Compound	Symmetry	Method	Remark	Result
NiAs-type RhTe(10$\bar{1}$0)/hexagonal Hf(10$\bar{1}$1) interface	-	r2SCAN+rVV10	-	work of separation (WoS) 3.66 J m⁻²; minimum atom–atom distance between film and substrate 2.49 Å; contact potential difference V$_{CPD}$ 0.778 eV
film of orthorhombic InOF(011) on orthorhombic P(010)	-	r2SCAN+rVV10 with HSE06 band edges	-	hole barrier from the film into the substrate -3.19 eV; electron barrier from the substrate into the film -0.443 eV
pyrite-type PtAs$_{2}$(100)/cubic Si(100) interface	-	r2SCAN+rVV10	-	work of separation (WoS) 2.20 J m⁻²; minimum atom–atom distance between film and substrate 2.33 Å; interface dipole (ID) 0.111 eV
cubic RbH(100)/cubic GeTe(100) interface	-	r2SCAN+rVV10	-	work of separation (WoS) 0.300 J m⁻²; minimum atom–atom distance between film and substrate 3.70 Å; interface dipole (ID) -0.928 eV
ζ-Fe2N-type W$_{2}$C(010)/trigonal CaSb$_{2}$O$_{6}$(11$\bar{2}$0) interface, lattice match 2	-	r2SCAN+rVV10	-	minimum atom–atom distance between film and substrate 1.82 Å; interface dipole (ID) 0.0151 eV
cubic BaNbO$_{3}$(110)/body-centered cubic W(110) interface, lattice match 4	-	r2SCAN+rVV10	-	work of separation (WoS) 2.24 J m⁻²; minimum atom–atom distance between film and substrate 1.97 Å; contact potential difference V$_{CPD}$ -1.72 eV
fcc Cu(100)/tetragonal ZnSnAs$_{2}$(100)	-	r2SCAN+rVV10 with HSE06 band edges	this method failed a lab check: a barrier's change between two metals on one substrate	Schottky barrier to the conduction band 0.394 eV; Schottky barrier to the valence band 0.249 eV
Ca(OH)2 on WS2	-	r2SCAN+rVV10	-	interfacial binding energy (E$_{b}$) 13.9 meV Å⁻²; interlayer separation 2.34 Å; interfacial dipole shift -0.152 eV
fcc Cu(111)/hexagonal MgTe(10$\bar{1}$0) interface	-	r2SCAN+rVV10	this method failed a lab check: work of separation	work of separation (WoS) 1.13 J m⁻²
Pm-3m FeCo(110) on Im-3m Mo(110)	-	r2SCAN+rVV10	-	work of separation (WoS) 5.09 J m⁻²; minimum atom–atom distance between film and substrate 2.55 Å; contact potential difference V$_{CPD}$ 0.506 eV
R-3c InF3(10-14) on Ia-3 Y2O3(110)	-	r2SCAN+rVV10	-	work of separation (WoS) 2.65 J m⁻²; minimum atom–atom distance between film and substrate 2.08 Å; interface dipole (ID) 3.37 eV
film of cubic ScNiBi(110) on cubic PrN(100)	-	r2SCAN+rVV10 with HSE06 band edges	4f levels left out	hole barrier from the film into the substrate 0.967 eV; electron barrier from the substrate into the film 0.753 eV
R-3m Bi(01-12) on Imma BaAg2(011)	-	r2SCAN+rVV10	-	work of separation (WoS) 0.974 J m⁻²; minimum atom–atom distance between film and substrate 2.94 Å; contact potential difference V$_{CPD}$ 1.65 eV
cubic LaTe(100)/cubic TaN(100) interface, lattice match 2	-	r2SCAN+rVV10	-	work of separation (WoS) 1.18 J m⁻²; minimum atom–atom distance between film and substrate 2.55 Å; contact potential difference V$_{CPD}$ -0.373 eV
Re(0001) in contact with MgF$_{2}$(110)	-	r2SCAN+rVV10	this method failed a lab check: a work of adhesion's change between two substrates	interfacial cleavage energy 0.650 J m⁻²; W$_{adh}$ (upper limit 2 × metal surface energy) 0.649 J m⁻²; contact angle (CA) 143 degrees
film of rhombohedral In$_{6}$WO$_{12}$(12$\bar{3}$$\bar{1}$) on tetragonal AgAlS$_{2}$(110)	-	r2SCAN+rVV10 with HSE06 band edges	-	hole barrier from the film into the substrate -1.63 eV; electron barrier from the substrate into the film -1.10 eV
film of cubic PbTe(100) on cubic PbF$_{2}$(110)	-	r2SCAN+rVV10 with HSE06 band edges	-	hole barrier from the film into the substrate 3.02 eV; electron barrier from the substrate into the film -2.02 eV
Os(0001)–ML WSe$_{2}$ interface	-	r2SCAN+rVV10 with HSE06 band edges	this method failed a lab check: a barrier's change between two contacts, against spectra	Schottky barrier to the conduction band 0.863 eV; Schottky barrier to the valence band 0.886 eV
face-centered cubic Au(100)/cubic SrSe(100), lattice match 2	-	r2SCAN+rVV10 with HSE06 band edges	this method failed a lab check: a barrier's change between two metals on one substrate	Schottky barrier to the conduction band 1.41 eV; Schottky barrier to the valence band 1.53 eV
R-3 CaPdF6(01-12) on F-43m GaP(110)	-	r2SCAN+rVV10	-	work of separation (WoS) 0.981 J m⁻²; minimum atom–atom distance between film and substrate 1.62 Å; interface dipole (ID) 0.787 eV
BeSnAsP	Cc, #9	HSE06 with spin-orbit coupling where it matters, over all directions	-	electron effective mass 0.34 m_0
cubic LuRh$_{2}$(110)/orthorhombic Cr$_{3}$C$_{2}$(001) interface	-	r2SCAN+rVV10	-	work of separation (WoS) 4.22 J m⁻²; minimum atom–atom distance between film and substrate 2.08 Å; contact potential difference V$_{CPD}$ -0.472 eV
cubic YP(100)/tetragonal HgCdTe$_{2}$(001) [zincblende (100)] interface	-	r2SCAN+rVV10	-	minimum atom–atom distance between film and substrate 2.60 Å; interface dipole (ID) -0.615 eV
body-centered cubic Nb(100)/triclinic HfZrO$_{4}$(110) [baddeleyite (110)] interface, lattice match 4	-	r2SCAN+rVV10	-	minimum atom–atom distance between film and substrate 2.14 Å; interface dipole (ID) 1.06 eV
hexagonal AuSn(0001)/orthorhombic AlGaN$_{2}$(100) [wurtzite (11-20)] interface	-	r2SCAN+rVV10	this method failed a lab check: work of separation	work of separation (WoS) 1.47 J m⁻²
hexagonal Ti(0001)/tetragonal Mo$_{2}$N(100) interface, lattice match 2	-	r2SCAN+rVV10	-	work of separation (WoS) 4.82 J m⁻²; minimum atom–atom distance between film and substrate 2.04 Å; contact potential difference V$_{CPD}$ 0.621 eV
Fe2P-type Pd$_{2}$Si(10$\bar{1}$0)/orthorhombic Ag$_{2}$GeS$_{3}$(100) interface	-	r2SCAN+rVV10	this method failed a lab check: work of separation	work of separation (WoS) 1.11 J m⁻²
3C-Ag(100)/face-centered cubic Rh(100) interface	-	r2SCAN+rVV10	-	work of separation (WoS) 2.89 J m⁻²; minimum atom–atom distance between film and substrate 2.60 Å; contact potential difference V$_{CPD}$ -0.869 eV
monolayer Sb2Te3 on PtTe	-	r2SCAN+rVV10	-	ideal work of separation (unrelaxed) 0.336 J m⁻²; interface distance d 3.31 Å; contact work function 4.85 eV; vacuum level change (sheet-covered minus bare surface) -0.152 eV
hexagonal HfB$_{2}$(0001)/ilmenite-type CaSnO$_{3}$(0001)	-	r2SCAN+rVV10 with HSE06 band edges	this method failed a lab check: a barrier's change between two metals on one substrate	Schottky barrier to the conduction band -0.0791 eV; Schottky barrier to the valence band 4.88 eV
film of rhombohedral RhF$_{3}$(10$\bar{1}$4) on monoclinic MgV$_{2}$O$_{6}$(001), lattice match 2	-	r2SCAN+rVV10 with HSE06 band edges	-	hole barrier from the film into the substrate 0.986 eV; electron barrier from the substrate into the film 0.208 eV
V$_{3}$SiC	Cmcm, #63	r2SCAN	-	ρ 5.59 g/cm^3; E$_{hull}$ (compound itself excluded from the hull) 26 meV atom⁻¹; atomisation energy per atom 5.89 eV atom⁻¹; electronic density of states at the Fermi level N(E$_{F}$) 0.58 per eV per atom